Simulation summary

Formula & Space group & System & Theory & Result \\
\hline
dimagnesium germanide & #62 & under biaxial strain of -1.6% in the (001) plane & LDA & density of states within about 0.4 eV of the Fermi energy 0.213 states/eV per atom; energy relative to the unstrained structure 3.997 meV per atom; average in-plane stress (tensile positive) -2.007 GPa \\
SrLaScO$_4$ & #107 & - & DSH & calculated E$_g$^dir 6.108 eV \\
Co2MnPd & P4/nmm & - & HISS & density of states within about 0.2 eV of the Fermi energy 0.234 states/eV per atom; spin polarisation near the Fermi level -31.46 %; maximum local spin moment 3.645 μB \\
TiCoAgAl & #119 & - & LDA & density of states within about 0.2 eV of the Fermi energy 0.891 states/eV per atom; average Fermi velocity 2.314 10⁵ m/s \\